Simulation summary

When a sheet of Sn2PtS4Se2 (+1.6% biaxial strain in its plane) is calculated with DFT (PBE), the lowest optical phonon frequency at Γ (imaginary shown as negative) is 55.13 1/cm.

When O4 Si1 Sn1 [R3̄m] is calculated with SevenNet-0+D3(BJ) (machine-learned potential), the lowest optical phonon frequency at Γ (imaginary shown as negative) is -255.2 1/cm.

When unstrained B (beta-rhombohedral, R-3m) is measured, the electronic permittivity is 8.4 (polycrystal, short-wavelength side of the 21 um absorption band). When unstrained B (phase not stated) is measured, the refractive index is 3.42 (polycrystal, at 550 nm, about 1000 ppm impurities, mainly carbon). When α-B [R-3m] (-2.4% biaxial strain in the (10-10) plane, other dimensions held) is calculated with DFT (PBEsol), the lowest optical phonon frequency at Γ (imaginary shown as negative) is 486.9 1/cm, the mean electronic dielectric constant ε∞ is 9.590 and the direction-averaged n(0) is 3.097.

We ran PET-OMAD-S+D3(BJ) (machine-learned potential) on sulfur [P3₂21] and found that its lowest optical phonon frequency at Γ (imaginary shown as negative) is 38.01 1/cm.

We ran DFT (PBEsol) on Ba1 O6 Pb1 Sn2 [P4/mmm] and found that its lowest optical phonon frequency at Γ (imaginary shown as negative) is -82.98 1/cm.

When Ga1 In1 S2 [R3m] (+2% biaxial strain parallel to (0001)) is calculated with PBE+D3(BJ), the lowest optical phonon frequency at Γ (imaginary shown as negative) is 56.31 1/cm.

When Al2 Cs1 Zn2 [I4/mmm] is calculated with PET-OMat-S (machine-learned potential), the lowest optical phonon frequency at Γ (imaginary shown as negative) is 35.32 1/cm.

We ran r2SCAN meta-GGA on Mg1 O2 Zn1 [P4̄m2] (+1.5% biaxial strain parallel to (001)) and found that its lowest optical phonon frequency at Γ (imaginary shown as negative) is 195.2 1/cm and its mean electronic dielectric constant ε∞ is 3.458.

We ran DFT (PBEsol) on Sn3 Th5 [P6₃/mcm] and found that its lowest optical phonon frequency at Γ (imaginary shown as negative) is 37.75 1/cm.

When Ge1 Si1 [P3m1] (uniaxial [112̄0] strain of +1.2%) is calculated with Tersoff (force field), the lowest optical phonon frequency at Γ (imaginary shown as negative) is 77.87 1/cm.

When Cd1 Ge1 Te4 Tl2 [I4̄2m] (uniaxial [001] strain of -2%) is calculated with DFT (PBEsol), the lowest optical phonon frequency at Γ (imaginary shown as negative) is -44.12 1/cm.

When Ge1 Mg2 N4 Si1 [P2₁] is calculated with PET-OMAD-S (machine-learned potential), the lowest optical phonon frequency at Γ (imaginary shown as negative) is 179.1 1/cm.

We ran PBE+D3(BJ) on ScInSe2Te [R3m] and found that its lowest optical phonon frequency at Γ (imaginary shown as negative) is 27.01 1/cm.

We ran DFT (PBEsol) on As1 In2 P1 [P4̄m2] (+1.2% shear, axes [110] and [001]) and found that its lowest optical phonon frequency at Γ (imaginary shown as negative) is 55.82 1/cm.

When a free-standing 2D crystal of tin disulfide (under an in-plane biaxial strain of +3%) is calculated with PBEsol+D3(BJ), the lowest optical phonon frequency at Γ (imaginary shown as negative) is 196.2 1/cm.

When NaCuS [P4/nmm] (+3% biaxial strain in the (001) plane, other dimensions held) is calculated with PET-MAD-S 1.6 (machine-learned potential), the lowest optical phonon frequency at Γ (imaginary shown as negative) is 73.99 1/cm.